Simulation summary

HISS predicts that CTe2 [Pbcn] (at 2 GPa) (remark: doubtful: it includes the strain energy of another functional's geometry) has a ΔH relative to P42/mnm of -29.48 meV per atom.
PBEsol gives rocksalt BaO (+3% shear, axes [001] and [110]) (remark: doubtful) an electron effective mass m* of 0.49 m₀. When unstrained BaO (phase not stated) is measured, the electron mass is 0.59 m_e (600 K, Hall mobility).
PBEsol gives Ba₂AlSnP [P2₁/m] (remark: doubtful: the gap is so narrow that the bands may be crossed or inverted) a calculated E_gap of 0.0 eV.
r²SCAN predicts that CsPbI₃ [Cmcm] has a calculated E_gap of 2.8 eV.